Within DFT (PBEsol), ZrTiAg [P4/nmm] is found to have an elastic stiffness c33 of 153.9 GPa, an elastic stiffness c44 of 62.94 GPa, a directionally averaged bare plasma frequency of 3.954 eV, a bare in-plane plasma frequency ω_p,ab of 4.115 eV, a Drude ħω_p (c-axis component) of 3.611 eV and a ρ × λ (directional average) of 12.98 10⁻¹⁶ Ω m².

Within hybrid DFT (HSE06), Bi₂Mg₄O [I4/mmm, no. 139] is found to have an elastic stiffness c33 of 107.6 GPa, an elastic stiffness c44 of 24.31 GPa, a Voigt-Reuss-Hill Poisson ratio ν_VRH of 0.286, a v_L (polycrystal) of 4.008 km/s, a transverse sound velocity v_t of the polycrystalline aggregate of 2.194 km/s and a Debye temperature from elastic constants of 267.3 K.

Within DFT (r2SCAN), Zr₂S [P6₃/mmc, no. 194] is found to have an elastic stiffness c33 of 271.5 GPa, an elastic stiffness c44 of 80.59 GPa, a Voigt-Reuss-Hill Poisson ratio ν_VRH of 0.271, a v_L (polycrystal) of 6.090 km/s, a transverse sound velocity v_t of the polycrystalline aggregate of 3.413 km/s and a Debye temperature from elastic constants of 413.7 K.

Within hybrid DFT (HSE06), PdRh₃Y₄ [P4/mmm, no. 123] is found to have an elastic stiffness c33 of 184.0 GPa, an elastic stiffness c44 of 39.40 GPa, a Voigt-Reuss-Hill Poisson ratio ν_VRH of 0.330, a v_L (polycrystal) of 4.584 km/s, a transverse sound velocity v_t of the polycrystalline aggregate of 2.308 km/s and a Debye temperature from elastic constants of 282.8 K.

In₄PSb₃ [R3m, no. 160] was studied in hybrid DFT (HSE06), where its elastic stiffness c33 equals 94.01 GPa, its elastic stiffness c44 equals 22.30 GPa, its Voigt-Reuss-Hill Poisson ratio ν_VRH equals 0.280, its hardness (Vickers, empirical estimate) equals 3.751 GPa, its v_L (polycrystal) equals 3.865 km/s and its transverse sound velocity v_t of the polycrystalline aggregate equals 2.137 km/s.

Within DFT (PBEsol), LaNbGe [P4/nmm] is found to have an elastic stiffness c33 of 110.2 GPa, an elastic stiffness c44 of 6.56 GPa, a directionally averaged bare plasma frequency of 2.783 eV, a bare in-plane plasma frequency ω_p,ab of 3.053 eV, a Drude ħω_p (c-axis component) of 2.144 eV and a ρ × λ (directional average) of 21.94 10⁻¹⁶ Ω m².

Within DFT (LDA), AgCsBr₂ [R3̄m, no. 166] is found to have an elastic stiffness c33 of 52.15 GPa, an elastic stiffness c44 of 20.89 GPa, a Voigt-Reuss-Hill Poisson ratio ν_VRH of 0.391, a v_L (polycrystal) of 3.022 km/s, a transverse sound velocity v_t of the polycrystalline aggregate of 1.280 km/s and a Debye temperature from elastic constants of 139.2 K.

GaTiSc₂C [P4/mmm, no. 123] was studied in DFT (PBEsol), where its elastic stiffness c33 equals 309.8 GPa, its elastic stiffness c44 equals 91.08 GPa, its Voigt-Reuss-Hill Poisson ratio ν_VRH equals 0.184, its v_L (polycrystal) equals 7.523 km/s, its transverse sound velocity v_t of the polycrystalline aggregate equals 4.680 km/s and its Debye temperature from elastic constants equals 607.7 K.

Within HSE06+D3(BJ), TaBTe [R3̄m, no. 166] is found to have an elastic stiffness c33 of 169.0 GPa, an elastic stiffness c44 of 78.27 GPa and a Voigt-Reuss-Hill Poisson ratio ν_VRH of 0.158.

SnNiAu [P4/nmm, no. 129] was studied in DFT (PBEsol), where its elastic stiffness c33 equals 219.3 GPa, its elastic stiffness c44 equals 14.89 GPa, its directionally averaged bare plasma frequency equals 5.927 eV, its bare in-plane plasma frequency ω_p,ab equals 5.801 eV, its Drude ħω_p (c-axis component) equals 6.171 eV and its ρ × λ (directional average) equals 9.162 10⁻¹⁶ Ω m².

Ga₃ZnTa₂ [R3̄m, no. 166] was studied in DFT (PBEsol), where its elastic stiffness c33 equals 315.9 GPa, its elastic stiffness c44 equals 95.82 GPa, its directionally averaged bare plasma frequency equals 4.242 eV, its bare in-plane plasma frequency ω_p,ab equals 4.301 eV, its Drude ħω_p (c-axis component) equals 4.121 eV and its ρ × λ (directional average) equals 20.01 10⁻¹⁶ Ω m².

Within DFT (PBEsol), W₃Ti₃Ge₂Si [P6̄2m, no. 189] is found to have an elastic stiffness c33 of 285.5 GPa, an elastic stiffness c44 of 93.90 GPa, a frequency of the highest optical mode at Γ in the computed cell of 479.5 1/cm, a Voigt-Reuss-Hill Poisson ratio ν_VRH of 0.309, a v_L (polycrystal) of 5.471 km/s and a transverse sound velocity v_t of the polycrystalline aggregate of 2.878 km/s.